First-principles data

According to DFT (r2SCAN), Sc3Pd2CuIn3 (P-62m) has a width of hyperbolic range of 0.10 eV and a mean interband ε2 from 800 to 2500 nm of 30.

At the DFT (r2SCAN) level, Ag5In4 (P-1) shows a width of hyperbolic range of 0.00 eV and a mean interband ε2 from 800 to 2500 nm of 42.

At the DFT (r2SCAN) level, Ca2Ni6SiB (R-3m) shows a width of hyperbolic range of 0.00 eV and a mean interband ε2 from 800 to 2500 nm of 47.

According to DFT (r2SCAN), Mg2Pd3Sn (R-3m) has a width of hyperbolic range of 0.00 eV and a mean interband ε2 from 800 to 2500 nm of 49.

According to DFT (r2SCAN), Sc5AsSe5 (C2/m) has a width of hyperbolic range of 0.00 eV and a mean interband ε2 from 800 to 2500 nm of 5.8.

At the DFT (r2SCAN) level, Ga5Al7 (C2/m) shows a width of hyperbolic range of 0.00 eV and a mean interband ε2 from 800 to 2500 nm of 119.

According to DFT (r2SCAN), Sr2PdCuGa4 (Amm2) has a width of hyperbolic range of 0.00 eV and a mean interband ε2 from 800 to 2500 nm of 32.

At the DFT (r2SCAN) level, CaNi3Ga2 (P6/mmm) shows a width of hyperbolic range of 0.00 eV and a mean interband ε2 from 800 to 2500 nm of 41.

At the DFT (r2SCAN) level, TaNi6Zn (P-6m2) shows a width of hyperbolic range of 0.00 eV and a mean interband ε2 from 800 to 2500 nm of 57.

At the DFT (r2SCAN) level, Mg3Au4Al2 (C2/m) shows a width of hyperbolic range of 0.00 eV and a mean interband ε2 from 800 to 2500 nm of 44.

At the DFT (r2SCAN) level, Ca2MgZn3Al4 (P-4m2) shows a width of hyperbolic range of 0.00 eV and a mean interband ε2 from 800 to 2500 nm of 23.

According to DFT (r2SCAN), Zr4GaC2Bi (P-6m2) has a width of hyperbolic range of 0.00 eV and a mean interband ε2 from 800 to 2500 nm of 36.

At the DFT (r2SCAN) level, Zn8Al (I4/mmm) shows a width of hyperbolic range of 0.00 eV and a mean interband ε2 from 800 to 2500 nm of 35.

According to DFT (r2SCAN), Ti5SbP2 (I4/mcm) has a width of hyperbolic range of 0.00 eV and a mean interband ε2 from 800 to 2500 nm of 42.

According to DFT (r2SCAN), NiIr3Ga4 (I4/mmm) has a width of hyperbolic range of 0.00 eV and a mean interband ε2 from 800 to 2500 nm of 23.

At the DFT (r2SCAN) level, Sr3Pd2Au3 (Cmcm) shows a width of hyperbolic range of 0.00 eV and a mean interband ε2 from 800 to 2500 nm of 26.